Computed values

Task: estimate the r2SCAN result for intermetallic Mg2NiZn2 in Ibam, #72.
Answer: quadrupole coupling size (Ni) 16.8 MHz, highest NQR line (Ni) 8.52 MHz, field gradient Vzz (Zn) -3.37 ×10²¹ V/m², field gradient's asymmetry (Zn) 0.10, quadrupole coupling size (Zn) 9.95 MHz and highest NQR line (Zn) 2.98 MHz

Q: What does r2SCAN give for TiHfCSb in P6_3mc, #186?
A: The quadrupole coupling size (Sb) is 276 MHz and the highest NQR line (Sb) is 82.9 MHz.

Task: estimate the r2SCAN result for intermetallic TiVGa2 in P4/mmm, #123.
Answer: quadrupole coupling size (V) 0.598 MHz, highest NQR line (V) 0.128 MHz, field gradient Vzz (Ga) -7.83 ×10²¹ V/m², field gradient's asymmetry (Ga) 0.00, quadrupole coupling size (Ga) 32.4 MHz and highest NQR line (Ga) 16.2 MHz

Task: estimate the r²SCAN+rVV10 result for Zn2AlSb(OH)12 in P-3.
Answer: quadrupole coupling size (Al) 1.23 MHz, highest NQR line (Al) 0.368 MHz, field gradient Vzz (Sb) -0.41 ×10²¹ V/m², field gradient's asymmetry (Sb) 0.00, quadrupole coupling size (Sb) 5.39 MHz and highest NQR line (Sb) 1.62 MHz

Q: What does r2SCAN give for OsCsO3N in Pnma, #62?
A: The quadrupole coupling size (N) is 1.46 MHz and the highest NQR line (N) is 1.14 MHz.

Task: estimate the r2SCAN result for intermetallic La5ScMg2 in I4/mmm, #139.
Answer: quadrupole coupling size (Mg) 0.678 MHz and highest NQR line (Mg) 0.202 MHz

Q: What does r2SCAN give for rubidium copper scandium sulfide (Rb2Cu2ScS4) in C2/m, #12?
A: The quadrupole coupling size (Cu) is 25.3 MHz, the highest NQR line (Cu) is 14.5 MHz, the field gradient Vzz (Sc) is 2.31 ×10²¹ V/m², the field gradient's asymmetry (Sc) is 0.17, the quadrupole coupling size (Sc) is 12.3 MHz and the highest NQR line (Sc) is 2.62 MHz.

Q: What does r²SCAN+rVV10 give for LaBaSb2Se6 in P2_1/c, #14?
A: The quadrupole coupling size (La) is 23.6 MHz and the highest NQR line (La) is 4.54 MHz.